Compound & Symmetry & Case & Method & Remark & Result \\
\hline
near-interface O vacancy with added NH, for a-Al2O3 on a-InGaZnO4 & - & 6.4 Å into the amorphous InGaZnO4 from interface 1 & HISS & one site in one model; not checked against measurements & NH binding energy (positive = bound) vs. the free radical, charge state +1 before and after 2.54 eV; NH binding energy (positive = bound) vs. the free radical, charge state 0 before and after 3.79 eV; NH binding energy Eb (vs. free radical, EF at the a-InGaZnO4 CBM, positive = bound) 3.79 eV \\
cyclo[CCCHCHCHCH]* + * → cyclo[CCCCHCHCH]* + H* over Ir(111) & - & - & harmonic transition-state theory on optB88-vdW//rev-vdW-DF2 & the same calculation in rev-vdW-DF2 missed its lab check on barriers & log10(kf/s⁻¹) at 200 °C 1.6; log10(kf/s⁻¹) at 300 °C 3.6; log10(kf/s⁻¹) at 400 °C 5.0; log10 of the backward rate constant in site⁻¹ s⁻¹ at 300 °C and unit coverages 8.4 \\
amorphous 2:3:1 indium-gallium-zinc oxide & - & In atom (neighbours O at 2.08, 2.09, 2.16 and 2.22 Å; nearest metal Ga at 2.95 Å; 2.04 Å from the defect) with the most spin in its sphere at an O vacancy (charge +1; the missing O was bonded to 3 In; nearest metals In at 2.0 Å, In at 2.1 Å, In at 2.5 Å, Zn at 3.4 Å and Ga at 3.5 Å) & r²SCAN & a learned potential made the glass; this form is never the stable one in HSE06 & s-projected atomic spin population (PAW sphere) 0.083 electrons; α minus β p-electron population in the atom's PAW sphere 0.056 electrons; d component of the site-projected spin magnetisation (PAW sphere) 0.007 electrons \\
H/Si(100)-(2×1) (1 ML, one H per dimer atom) & - & C atom (in C5H13AlO; bonded to H, O and 2 C) of reacted AlMe2(OiPr) (inserted into a surface Si-Si bond), coverage 0.85 per nm² & r²SCAN on r²SCAN+rVV10 geometries & other products may be lower; less sure, as electrons probably drifted into a level that the hole pulls down & QTAIM charge of C in the presence of the core hole, including the hole's charge -0.62 e; change in adsorbate Bader electron population from the ground state to the core-hole state (overestimates electron transfer) 0.21 \\
the reaction CH3C(C)C(C)CH* → CH3CC* + CHCC* on Ru(10-11) & - & - & RPBE//rev-vdW-DF2 & not checked against measurements & ΔrE for separately adsorbed species -0.49 eV \\
missing O atom with 2 H atoms added, near the boundary of amorphous SiO2 on amorphous InGaZnO4 & - & 6.4 Å into the amorphous InGaZnO4 from interface 1 & HSE & one site in one model; a nearby site is lower; a lower state of another sort isn't counted; a lower structure may be missing; the passivant doesn't stay bonded at the defect; includes a wider rearrangement of the stack; an unsure charge correction; its depth differs with its charge; not checked against measurements & Eb relative to 2 free H atoms (positive if bound), EF at the VBM of a-InGaZnO4 11.29 eV; −ΔE for the capture of 2 free H atoms, EF at midgap of a-InGaZnO4 8.67 eV; passivation energy gain relative to 2 free H atoms (positive = bound), for the Fermi level at EC in a-InGaZnO4 6.05 eV \\
encounter complex in the gas-phase protolytic reaction of AlCl3 with CH3OH yielding Al(CH3O)Cl2 and HCl & - & singlet & ωB97X-D3(BJ) & - & relative entropy at 298 K and 1 bar (vs. separated reactants) -144.0 J/(mol K); Hirshfeld charge of the first reactant fragment -0.33 e \\
the aqueous cleavage of the Al-N bond of Al(OH)2(H2O)-NHAl(OH)2(H2O) (a cluster model of AlN) by F⁻ & - & 3 further explicit waters, etchant at 1 mol/L, a path on which the metal first binds the new group & ωB97M-V/C-PCM//B3LYP-D4 & this method missed its lab check; includes the metal's uptake of water; the metal may hold too few waters; forms with a further bridge, which can be much lower, were left out & G(reactant complex) − G(separated reactants) at 25 °C -16.2 kJ/mol; Gibbs energy change at 25 °C on going from the separated reactants to transition state 1 (Al-F formation accompanied by 2 H transfers) 17.7 kJ/mol; G(intermediate) − G(separated reactants) at 25 °C (bond intact, new non-aqua ligand on the metal) -46.5 kJ/mol; Gibbs free energy of TS2 (Al–N bond cleavage) relative to the separated reactants at 25 °C -5.0 kJ/mol; ΔG of the product complex vs. separated reactants (25 °C) -84.2 kJ/mol \\
baddeleyite-type HfO2 & - & complex of F on the O site and F on the O site, charge -1, spin 1/2, on the O site with 3 Hf at a mean 2.08 Å and the O site with 3 Hf at a mean 2.08 Å, about C1 symmetry, nucleus: Hf with 6 O at 2.03 to 2.39 Å and 1 F at 2.33 Å, 3.56 Å from the atom with the most spin & PBEsol on HSE06 geometries & hardly checked against measurements for such a metal; the orbital term is left out, and may be large; the isotropic part lacks core polarization & ¹⁷⁷Hf isotropic hyperfine parameter a_iso -22.1 MHz; dipolar ¹⁷⁷Hf hyperfine coupling constant T (A∥ = a_iso + 2T) -1.11 MHz \\
gaseous WH2Cl4⁺ & - & doublet, rearranged, cation of: tetrachlorodihydridotungsten & ωB97X-D3(BJ) & - & zero-point energy 0.539 eV; lowest harmonic vibrational frequency 78 cm^-1; highest harmonic frequency ω_max 4223 cm^-1 \\
diamond (C) & - & Mo at a substitutional site, in the growth that favours it most, with chemical potentials relative to the elements of -0.43 eV for Mo and 0.12 eV for C & r²SCAN with HSE06 band edges & not converged with the cell's size; not checked against measurements & E_f(q = +1, EF = E_VBM) 11.82 eV; E_f(q = 0, EF = E_VBM) 12.70 eV; E_f(q = -1, EF = E_VBM) 16.80 eV; E_f(q = -2, EF = E_VBM) 22.15 eV; formation energy for EF in the middle of the band gap 12.70 eV \\
wurtzite GaN with Zn on 4.17% of the cation sites and Si on 4.17% of the cation sites & - & stress-free, one quasi-random Ga44Zn2Si2N48 cell, single domain & r²SCAN & not checked against measurements & C11 360 GPa; C12 132 GPa; C13 95 GPa; C33 399 GPa; C44 97 GPa \\
hydrogenated amorphous silicon carbonitride (SiCN:H) with 39% H (modelled as Si36N22C28H54) & - & reaction Si-CH3 + HCl → Si-Cl + CH4 of one molecule with one Si-CH3 bond, at one 1.87 Å bond picked for a low transition state and for a low product, with the attacked Si bonded to 2 N and 2 C, and the leaving C to 3 H and 1 Si at angles of 110°, 111° and 113° to the bond & rev-vdW-DF2 on r²SCAN+rVV10 geometries & barely checked against measurements; the glass is a bond-switching model; probably about 0.2 eV too low, to judge by coupled cluster on molecules; the highest of 2 saddles & ΔE‡ (relative to the separated gas molecule and glass) 0.76 eV; activation energy Ea from the lowest-energy pre-reaction state at the bond 0.68 eV \\
trivalent silicon defect bonded to three carbon atoms near the interface of SiO2 on the polar faces of 4H-SiC & - & 0.8 Å into the 4H-SiC from interface 1, the Si face, (0001), of 4H-SiC against SiO2, total charge 0, reaction: Si-H + HF → Si-F + H2 & HISS & one path at one site in one model; not checked against measurements & forward barrier height 1.61 eV; reverse energy barrier 2.12 eV; reaction energy (negative = exothermic) -0.51 eV \\
a shorted capacitor of wurtzite Al0.75Sc0.25N (0001) between Mo(110) electrodes & - & 8 cation planes thick, ordered alloy with zigzag chains of the rarer cation, bcc Mo strained to fit the film, abrupt single-domain model, planes counted from the interface that the polarization points away from & r²SCAN+rVV10 & not checked against measurements; the electrode is strained by up to 6.3% & mean cation Bader charge q_Bader in cation plane 1 2.23 e; mean cation Bader charge q_Bader in cation plane 2 2.26 e; mean cation Bader charge q_Bader in cation plane 3 2.26 e; mean cation Bader charge q_Bader in cation plane 4 2.26 e; mean cation Bader charge q_Bader in cation plane 5 2.26 e; mean cation Bader charge q_Bader in cation plane 6 2.26 e \\
HfSiO4 & I41/amd & La on Si's site, with the pure elements as reservoirs & r²SCAN with HSE06 band edges & not converged with the cell's size; not checked against measurements & formation energy for EF in the middle of the band gap 4.53 eV; most stable charge state with the Fermi level at midgap -1 e \\